DFT results

a single Mg adatom at a close-packed step of Mo(110) | RPBE (remark: the same calculation in r2SCAN+rVV10 missed its lab check on metal adatoms) | adatom adsorption energy at the lower step edge, referenced to the isolated atom (negative if bound): -2.183 eV
stepped Rh(211) with one Rh atom at a depth of 0.7 Å replaced by As | BEEF-vdW on rescaled rev-vdW-DF2 geometries (remark: the same calculation in rev-vdW-DF2 missed its lab check on pure metals) | substitution energy E_sub with AsH3 gas minus 3/2 H2 as the As reservoir and solid Rh as the Rh reservoir: -2.20 eV | energy of segregation from the corresponding site 4.5 Å deep to this site (negative if favorable): -1.46 eV
amorphous Al2O3 with 7.2 OH per 100 Å² of surface, reaction Ru(tmm)(CO)3 → Ru(tmm)(CO)2* + CO (Ru(tmm)(CO)3 = tricarbonyl(trimethylenemethane)ruthenium) at a full inhibitor layer of aniline (bound by aniline + OH* → C6H6N* + H2O; 4.5 per nm²), less one molecule per cell,, 1.11 nm² surface unit cell, gas-phase pressure of 10 Pa | transition-state theory on rev-vdW-DF2//r2SCAN+rVV10 (remark: not checked against measurements; from a constrained structure, not a true saddle; one patch of a glass that a learned potential made; the final products' energy is unknown; the slab has a lower form; with estimated vibrations) | common logarithm of the net per-site reaction rate in s⁻¹ at 150 °C, competition from other reactions ignored: -39.7 | common logarithm of the net per-site reaction rate in s⁻¹ at 250 °C, competition from other reactions ignored: -32.2 | common logarithm of the net per-site reaction rate in s⁻¹ at 350 °C, competition from other reactions ignored: -27.0
gas-phase reaction GaF3(NH2Me) → GaF3 + MeNH2 | ωB97M-V//PBE0-D3(BJ) (remark: this method missed its lab check) | enthalpy of bond dissociation at 298 K: 166.2 kJ/mol | Gibbs free energy change of the reaction at 298 K and 1 bar: 122 kJ/mol | Gibbs free energy change of the reaction at 500 K and 1 bar: 91 kJ/mol | Gibbs free energy change of the reaction at 700 K and 1 bar: 61 kJ/mol
4H-SiC (P63mc), Be on C's site, on the quasi-cubic site of C, net spin 1 μB at charge +3 and 0 μB at charge +2 | HSE06 + one-dimensional multiphonon theory (remark: it has rearranged away from the named sites; from an extrapolated curve; other routes probably dominate; such values missed their lab check badly, and real capture can be far faster) | direct nonradiative multiphonon electron capture cross section at T = 300 K, initial charge state +3: 8.3e-22 cm² | direct nonradiative multiphonon electron capture cross section at T = 150 K, initial charge state +3: 7.6e-23 cm² | direct nonradiative multiphonon electron capture cross section at T = 450 K, initial charge state +3: 1.1e-20 cm² | electron trapping coefficient at 300 K via direct multiphonon emission, trap charge state +3 prior to capture: 1.6e-14 cm³/s | apparent activation energy for thermally activated electron capture, from σn(T) near 300 K, capture at charge +3: 0.14 eV
amorphous oxide of In and Ga in the atomic ratio 1:5, O atom (bonded to 1 In and 2 Ga at 1.79 to 2.15 Å), non-defective cell, melt-quench realization 1 | r2SCAN with semicore states (remark: such values missed their lab check; a learned potential made the glass) | C_Q(¹⁷O): 5.45 MHz
hydroxylated α-cristobalite SiO2(101) with 4.9 single silanols per nm², reaction O-Hf(C5H5)(NMe2)2* + H2 → O-HfH(C5H5)(NMe2)* + HNMe2 (co-reactant's ligand exchange; following O-H* + HfCp(NMe2)3 → O-Hf(C5H5)(NMe2)2* + HNMe2; the grafted Hf is bonded to one O of the surface), surface cell area 1.63 nm² | RPBE//r2SCAN+rVV10 (remark: not checked against measurements; other bonds change too) | ΔE_rxn from the separated reactants to the separated products: 0.42 eV | ΔE_rxn from the separated reactants to the adsorbed products, prior to desorption: 0.50 eV | energy cost of desorbing the gaseous product from the surface: -0.08 eV
W (110), bare, reaction hexyne → C6H9* + H* (by C-H scission; hexyne = 3-hexyne), 1.13 nm² surface unit cell | r2SCAN+rVV10 (remark: this method missed its lab check on barriers) | reaction barrier from the adsorbed state: 0.53 eV | ETS − E(separated reactants): -4.50 eV
otherwise clean GaN(10-10), strained by +3.0% in its plane, reaction NH3(g) + CH3* → NH2* + CH4(g) (exchange with a surface group; the molecule's H atom bonds to the surface group's C atom, and the rest of the molecule stays on the surface) at a surface Ga atom, a neighbouring N bears H, 1.40 nm² cell | RPBE//r2SCAN+rVV10 (remark: not checked against measurements) | energy barrier measured from the adsorbed state: 1.57 eV | saddle-point energy relative to the separated reactants: 0.64 eV | barrier for the back reaction of the adsorbed products: 0.38 eV | energetic span of the reaction path, desorption included (largest rise from any state to a later one): 1.57 eV
amorphous InGaZnO4 of low density (5.53 g/cm³), Ga atom (bonded to 4 O at 1.80 to 1.93 Å), defect-free, quenched sample 7 | LAK on r2SCAN geometries (remark: such values missed their lab check; a learned potential made the glass) | ⁷¹Ga C_Q: 17.1 MHz
gaseous VF4, name: vanadium tetrafluoride | ωB97X-D3(BJ) (remark: a structure keeps a stray imaginary mode) | energy of zero-point vibrations: 0.244 eV | maximum harmonic wavenumber ν̃_max: 824 1/cm
the (221)[1-10] symmetric tilt grain boundary in rutile TiO2 | r2SCAN (remark: not checked against measurements) | ideal brittle fracture energy of the perfect lattice on the GB planes: 3.07 J/m²
amorphous oxide of Ga and Zn in the atomic ratio 1:5, Zn atom (bonded to 4 O; 3.93 Å from the defect) at an O vacancy holding one H (charge +1; as H on metal; the missing O was bonded to 1 Ga and 2 Zn; nearest metals Ga at 1.9 Å, Zn at 2.0 Å, Zn at 2.6 Å, Zn at 2.8 Å and Zn at 2.9 Å) | LAK on r2SCAN geometries (remark: such values missed their lab check; a learned potential made the glass; includes a lasting rearrangement of the glass) | ⁶⁷Zn NMR quadrupolar coupling parameter C_Q: 28.0 MHz
gas-phase reaction Ru(EtCp)Et(CO)2 → RuEt(CO)2 + EtCp | ωB97M(2)//PBE0-D3(BJ) (remark: not checked against measurements; far from the other functionals) | enthalpy of bond dissociation at 298 K: 413.4 kJ/mol
amorphous HfO2 on an amorphous In2O3 substrate, In atom (bonded to 5 O at 2.05 to 2.26 Å; 2.8 Å from the defect's centre; 2.4 Å into the amorphous In2O3 from the interface) at an O vacancy with added NH (charge +4; 1.3 Å into the amorphous In2O3 from the interface) in a stack | r2SCAN ΔSCF on HSE06 geometries (remark: atoms' shifts narrowly missed their lab check; one small model of the interface; includes a wider rearrangement of the stack; atoms move off their sites; the passivant doesn't stay bonded at the defect) | change in the same atom's In 3d binding energy on introducing the defect: 0.66 eV
wurtzite-type Al0.67Sc0.33N(0001) capacitor with Si-terminated NiSi2(111) electrodes at zero bias, 8 cation planes thick, ordered alloy with zigzag chains of the rarer cation, fluorite-type NiSi2 strained to fit the film, abrupt single-domain model | r2SCAN+rVV10 (remark: not checked against measurements) | out-of-plane zero-field polarization of the structure at the film center, relative to the layered hexagonal phase: 106.8 μC cm⁻² | electric displacement at the centre of the film: 107.1 μC cm⁻² | mid-film strain along the film normal, referenced to bulk with identical in-plane lattice constants: 0.2 % | average out-of-plane polar displacement of cations relative to anions in the bulk: 0.50 angstrom
initially bare C-type (bixbyite) In2O3(111) after HF adsorption to a surface coverage of 0.6 per square nanometer, surface unit cell of 1.78 nm² | r2SCAN+rVV10 (remark: from a provisional projection) | baseline mean ICOHP per surviving O–In back bond, prior to modification, surface O that goes on to bond 1 added H: -4.13 eV | average O-In back-bond ICOHP after surface modification (unbroken bonds, surface O with 1 added H): -2.58 eV
Al3Ni (Pnma), jump of one matrix aluminum atom into an adjacent vacant aluminum site, migration between crystallographically equivalent aluminum sites (8d) 2.72 Å apart, Δr = (-0.34, 0.11, 0.27) in reduced coordinates | PBEsol (remark: not checked against measurements) | saddle-point energy relative to the initial state: 0.61 eV
diamond cubic Si (Fd-3m), C on Si's site next to interstitial C, charge 0, spin 1, about D2d symmetry | PBEsol on HSE06 geometries (remark: such values missed their lab check; not corrected for spin contamination) | DSS: -256 MHz | magnitude of the spin-spin contribution to the fine-structure parameter E: 0.00 MHz
gas-phase dissociative ionization e⁻ + ScCl2(NHMe) → ScCl2 + NHMe⁺ (rearranged) + 2 e⁻ | CCSD(T)//ωB97X-D3(BJ) (remark: not checked against measurements) | thermodynamic threshold (T = 0 K): 10.45 eV
wurtzite AlN with Sc on 27.1% of the cation sites, stress-free, one quasi-random Al35Sc13N48 cell, single domain | LDA | elastic constant C11: 323 GPa | elastic constant C12: 155 GPa | elastic constant C13: 138 GPa | elastic constant C33: 223 GPa | elastic constant C44: 102 GPa
gas-phase dissociation TeMe(vinyl)⁺ → TeMe + C2H3⁺ | ωB97M-V//ωB97X-D3(BJ) (remark: not checked against measurements) | D(0 K): 3.36 eV
a Si vacancy near the interface of SiO2 on 4H-SiC(11-20), 2.2 Å into the 4H-SiC from interface 2, at a site bonded to 4 C, Fermi level at the VBM of 4H-SiC, against Si | HISS (remark: one site in one model; the defect moves or rebonds away from this site; includes a wider rearrangement of the stack; not checked against measurements) | formation energy of the +2 charge state: 0.79 eV | formation energy of the +1 charge state: 2.14 eV | formation energy of the 0 charge state: 5.11 eV | formation energy of the -1 charge state: 7.48 eV | formation energy of the -2 charge state: 11.19 eV
La interstitial in carbon-doped oxide (SiCOH) with CH3:Si = 2:3, net charge 0, mean of per-cell minimum-energy sites | r2SCAN (remark: the glass is a bond-switching model) | Bader charge of La: 2.01 e | total magnetic moment: 1 μB
gaseous AlCl2(NEt2), name: dichloro(diethylamido)aluminium | ωB97M-V//ωB97X-D3(BJ) | Al(3s) character of the attached electron's orbital at the anion's equilibrium geometry: 32 % | Al(3p) character of the attached electron's orbital at the anion's equilibrium geometry: 32 % | Cl(3p) character of the attached electron's orbital at the anion's equilibrium geometry: 14 % | N(2p) character of the attached electron's orbital at the anion's equilibrium geometry: 8 % | excess-electron MO fraction outside the free atoms' occupied AO shells (optimized anion): 8 % | excess-electron orbital RMS radius (optimised anion): 2.1 angstrom
reaction Al(Me-amd)(CH3)* → Al(CH3)* + Me-amd* on Ru(10-11), Me-amd: N,N'-dimethylacetamidinate | r2SCAN+rVV10//rev-vdW-DF2 (remark: this method puts whole depositions too far uphill) | reaction energy with each species adsorbed separately: -0.37 eV
V_O near the a-Al2O3/β-Ga2O3(-201) interface, a-Al2O3 side, 5.4 Å from interface 2, site with 3 Al nearest neighbors | HSE06 (remark: one site in one model) | net spin moment of the cell at charge +1: 1 μB | smallest Al-Al interatomic distance across the vacant site (charge state +1): 3.29 angstrom | largest local magnetic moment by Hirshfeld analysis, on Al, charge state +1: 0.56 μB
SiMeCl3 adsorbed on bare Co(0001), coverage 1.19 per nm², reacted: split into SiCH3Cl (on Co) and 2 × Cl (on Co), 2 Si-Cl bonds opened | vdW-DF2 (remark: the same calculation in r2SCAN+rVV10 missed its lab check; other products may be lower) | reactive adsorption energy E_ads vs. gas-phase adsorbate (more negative = stronger binding): -1.08 eV
In-substituted wurtzite AlN (8.33% cation-site substitution), (0001) layer biaxially strained by -3%, one Al44In4N48 quasirandom cell, no configurational averaging | r2SCAN+rVV10 (remark: this method missed its lab check) | thickness-extensional coupling factor squared, k_t²: 2.5 %
amorphous In-Ga-Zn oxide (In:Ga:Zn = 1:2:1), In atom (bonded to 6 O; to 5 O without the defect; 2.62 Å from the defect) at interstitial H (charge +1; as a hydroxyl; nearest metals Ga at 2.5 Å, Ga at 2.5 Å, In at 2.6 Å, Ga at 2.9 Å and Ga at 3.3 Å) | r2SCAN (remark: such values missed their lab check, which had only other elements; a learned potential made the glass) | nuclear quadrupole interaction constant C_Q(¹¹⁵In): -178 MHz | ηQ: 0.74
CuAl (C2/m), off-center substitutional Cl at the Al site, Al site, Wyckoff position 4i, nearest neighbor Cu at 2.43 Å, β = 125° | r2SCAN (remark: not checked against measurements) | ΔEf relative to the most stable Cl site (Cu-rich limit set by E_f = 0 for a native defect): 0.00 eV | ΔEf relative to the most stable Cl site (Al-rich limit set by E_f = 0 for a native defect): 0.61 eV | ΔEf relative to the most stable Cl site (midpoint chemical potentials): 0.16 eV
homogeneous gas reaction Si2H6 + H → SiH3SiH2 + H2 (abstraction by H) | ωB97M-V//ωB97X-D3(BJ) (remark: this method missed its lab check on activation energies) | 298 K activation enthalpy for the doublet channel measured from the separated-reactant asymptote: 11.8 kJ/mol